Relaxed structures from a DFT study of a free-standing 1.06 nm thick (100) film of TiN (Fm-3m); 5 atomic layers, with 5.6 O atoms/nm² adsorbed in an ordered layer on the top face

They can include metastable forms, forms that only their symmetry keeps from distorting, and reference structures, such as a clean host or a free molecule. Many lattices were held, and may come from another functional.

A film (10 N, 1 O and 10 Ti atoms), relaxed in PBEsol:
21
Lattice="2.9943 2.9943 0 -2.9943 2.9943 0 0 0 23.5" pbc="T T F"
N -1.502 4.472 7.504
N 1.492 4.475 7.511
Ti -0.006 2.977 7.673
Ti -0.003 5.971 7.673
N -0.006 2.976 9.655
Ti -1.501 4.475 9.661
Ti 1.493 4.471 9.67
N -0.002 5.971 9.655
Ti -0.003 2.973 11.757
N -1.501 4.47 11.766
N 1.494 4.469 11.759
Ti -0.004 5.967 11.756
N -0.003 2.971 13.858
Ti -1.501 4.473 13.858
Ti 1.493 4.476 13.853
N -0.006 5.966 13.857
N -1.502 1.529 15.942
Ti 0.023 2.917 15.877
Ti -0.032 5.912 15.877
N -1.502 4.305 16.072
O 1.492 2.287 17.179

A film (10 N, 1 O and 10 Ti atoms), relaxed in PBEsol:
21
Lattice="2.9943 2.9943 0 -2.9943 2.9943 0 0 0 23.5" pbc="T T F"
N 1.491 1.501 7.482
N 1.491 4.495 7.483
Ti -0.006 2.997 7.655
Ti 2.989 2.999 7.655
N -0.005 0.004 9.622
N -0.005 3 9.622
Ti 1.495 1.502 9.655
Ti 1.489 4.496 9.655
Ti -0.004 0.015 11.705
Ti -0.004 2.996 11.7
N 1.498 1.505 11.751
N 1.488 4.499 11.752
N -0.004 0.035 13.858
Ti -1.509 1.511 13.879
Ti 1.501 1.511 13.879
N -0.004 2.983 13.852
N -1.294 4.501 15.819
N 1.287 4.501 15.819
Ti -0.003 0.112 16.019
Ti -0.003 2.879 16.06
O -0.003 1.533 17.368

A film (10 N, 1 O and 10 Ti atoms), relaxed in PBEsol:
21
Lattice="2.9943 2.9943 0 -2.9943 2.9943 0 0 0 23.5" pbc="T T F"
N -1.479 1.549 7.447
N 1.516 1.549 7.447
Ti 0.018 0.052 7.607
Ti 0.018 3.046 7.596
N 0.018 0.052 9.575
Ti -1.479 1.549 9.604
Ti 1.516 1.549 9.604
N 0.018 3.046 9.581
Ti 0.018 0.052 11.643
N -1.479 1.549 11.704
N 1.516 1.549 11.704
Ti 0.018 3.046 11.749
N 0.018 0.052 13.732
Ti -1.479 1.549 13.848
Ti 1.516 1.549 13.848
N 0.018 3.046 13.836
Ti 0.018 3.046 15.822
N -1.479 1.549 15.896
N 1.516 1.549 15.896
Ti 0.018 0.052 16.418
O 0.018 0.052 18.049

A film (10 N, 1 O and 10 Ti atoms), relaxed in r2SCAN:
21
Lattice="2.9943 2.9943 0 -2.9943 2.9943 0 0 0 23.5" pbc="T T F"
N -1.479 1.549 7.39
N 1.516 1.549 7.39
Ti 0.018 0.052 7.55
Ti 0.018 3.046 7.539
N 0.018 0.052 9.542
Ti -1.479 1.549 9.561
Ti 1.516 1.549 9.561
N 0.018 3.046 9.562
Ti 0.018 0.052 11.641
N -1.479 1.549 11.692
N 1.516 1.549 11.692
Ti 0.018 3.046 11.744
N 0.018 0.052 13.742
Ti -1.479 1.549 13.882
Ti 1.516 1.549 13.882
N 0.018 3.046 13.85
N -1.479 1.549 15.939
N 1.516 1.549 15.939
Ti 0.018 3.046 15.856
Ti 0.018 0.052 16.51
O 0.018 0.052 18.14
